The (010) surface of Ca3PdCu (space group P21/m) (8.3 Å film) was studied in r2SCAN meta-GGA, where its work function equals 2.93 eV.
Within DFT-LDA, Sc6SiSn2Zn6 (space group C2/m, No. 12) is found to have a calculated bandgap of 0.00 eV.
Gold on the iridium site in Ge4Ir (space group P3121, No. 152) (1 in every 6 substituted) was studied in DFT (PBEsol), where its energy of substitution equals 1.52 eV.
Within r2SCAN meta-GGA, zirconium on the scandium site (site 1 of 4) in N7Sc4Y3 (space group I4mm, No. 107) (12.5% Zr doping) is found to have a calculated HOMO-LUMO energy gap ΔEHL of 0.000 eV.
Within HSE06 hybrid DFT, AlGaO6Sc2 (space group R-3, No. 148) is found to have a formation energy of -3.07 eV per atom.
Selenium on the nitrogen site (site 2 of 2) in β-ditantalum nitride (1 in every 9 substituted) was studied in HSE06 hybrid DFT, where its density of electronic states g(E) within roughly 0.4 eV on either side of the Fermi level equals 0.322 states/eV per atom.
Within r2SCAN meta-GGA, Co2NiRh (space group P4mm, No. 99) is found to have a density of electronic states g(E) within roughly 0.2 eV on either side of the Fermi level of 0.883 states/eV per atom, a mean Fermi velocity ⟨vF⟩ of 3.854 10⁵ m/s, a DOS spin polarization near EF of -62.36 % and a largest local spin magnetic moment μ_spin of 2.013 μB.
Within r2SCAN meta-GGA, CdIn2GeN4 (space group I-42m) is found to have a cell length a of 4.978 Å and a c of 9.284 Å.
The (110) face of CrGa2Ir (space group Fm-3m, No. 225) (8.5 Å slab) was studied in r2SCAN meta-GGA, where its magnetic moment equals 0.87 Bohr magnetons per atom.
The (001) face of CsF2Tl (space group C2/m, No. 12) (5.4 Å slab) was studied in HSE06 hybrid DFT, where its mean nearest-neighbour (NN) spacing equals 2.641 Å, its geometric slab thickness excluding atomic radii equals 3.786 Å and its closest atom–atom distance equals 2.472 Å.
Within mBEEF, the neutral antimony vacancy in CsCu3K2Sb2 (space group R-3m, No. 166) (32-atom supercell) is found to have a largest local spin magnetic moment μ_spin of 0.015 μB.
Within SOGGA, Ag substituting for Mn (site 1 of 2) in Mn2FeTaO6 (space group R3) (1 in 8) (remark: doubtful: it includes the strain energy of another functional's geometry) is found to have an energy of substitution of 1.93 eV.
Within HSE06 hybrid DFT, the neutral zinc self-interstitial in Ga3La2SnZn4 (space group P-4m2, No. 115) (30-atom supercell) is found to have a density of electronic states g(E) within roughly 0.4 eV on either side of the Fermi level of 0.199 states/eV per atom.
Within DFT (PBEsol), hafnium on the niobium site in GeNb2 (space group I4/mcm, No. 140) (1 in every 16 substituted) is found to have an energy of substitution of -0.47 eV.
A neutral silver antisite on the nickel site (site 3 of 3) in AgLa2Ni4P3 (space group P-4m2, No. 115) (30-atom supercell) was studied in HSE06 hybrid DFT, where its density of electronic states g(E) within roughly 0.4 eV on either side of the Fermi level equals 0.327 states/eV per atom.
Within rVV10, a neutral molybdenum antisite on the vanadium site (next to 2 S and 4 Se) in MoS3SeV (space group Pmm2, No. 25) (24-atom supercell) is found to have a density of electronic states g(E) within roughly 0.4 eV on either side of the Fermi level of 0.519 states/eV per atom.
The (010) surface of LiO3 (space group Imm2) (12.4 Å film) was studied in optB88-vdW, where its work function equals 6.67 eV.
Within MS2, the neutral scandium vacancy (15-fold site) in Sc5Si3 (space group P63/mcm, No. 193) (32-atom supercell) is found to have a density of electronic states g(E) within roughly 0.4 eV on either side of the Fermi level of 0.649 states/eV per atom.
Within SOGGA, the neutral cadmium vacancy (site 1 of 2) in Cd2S3SeZn2 (space group R3m, No. 160) (32-atom supercell) (remark: doubtful: the moment doesn't fit the electron count, so bands are partly filled on this k-mesh) is found to have a M_tot per cell of 1.458 μB and a largest local spin magnetic moment μ_spin of 0.156 μB.
Within r2SCAN+D3(BJ), AuC2Li (space group P-6m2, No. 187) is found to have a calculated maximum gap around the Fermi energy of 1.437 eV and a calculated HOMO-LUMO energy gap ΔEHL of 1.437 eV.
Within DFT-LDA, As2SbSn (space group R3m, No. 160) (remark: doubtful: the average over energy may be far from the value at the Fermi level itself, and can even change the other way) is found to have a density of electronic states g(E) within roughly 0.4 eV on either side of the Fermi level of 0.418 states/eV per atom.
Within r2SCAN meta-GGA, the (010) surface of Ta2Rh3 (space group Fdd2) (6.6 Å film) is found to have a surface energy of 2.87 J/m2.
Within SOGGA, a (100) film of HfCuSi2 (about 7 Å thick) is found to have a density of electronic states g(E) within roughly 0.2 eV on either side of the Fermi level of 0.577 states/eV per atom.
Hafnium on the titanium site (site 1 of 2) in AlC2SiTi4 (space group P-6m2, No. 187) (1 in every 16 substituted) was studied in r2SCAN+D3(BJ), where its energy of substitution equals 0.25 eV.